According to r²SCAN, Nb₂TiSi₆(001) in C222, No. 21 (13.1-Å-thick slab) has a work function of 4.0 eV. According to PET-OMat-S (machine-learned potential), PdRuCr₅Nb in Pmm2, No. 25 has a formation energy of 0.2 eV/atom. At the r²SCAN level, Sn₂ZnBeAs₄ in I4̄, No. 82 shows a mean electron effective mass of 0.07 m_e. According to mTASK, M′-TaSmO₄ has a largest spin moment on one atom of 4.916 μB. According to r²SCAN, Cu₂Pt₃Fe(010) in Cmmm, No. 65 (17.5-Å-thick slab) has a density of states within about 0.2 eV of the Fermi level of 0.428 states/eV per atom, a spin polarisation near the Fermi level of -30.26 % and a largest spin moment on one atom of 3.596 μB. At the TM level, SrMgHfPt2 in I-4m2 shows a calculated band gap of 0.0 eV. According to r2SCAN+SOC, the (010) surface of Pu in Fddd (6.9 Å film) has a density of states within about 0.2 eV of the Fermi level of 2.509 states/eV per atom. According to r²SCAN, Sb(Te) in MgLi₂GeTe₄ in I4̄, No. 82 (on 1 of 16 sublattice sites) has a calculated widest gap near the Fermi level of 0.687 eV and a calculated gap between filled and empty levels of 0.687 eV.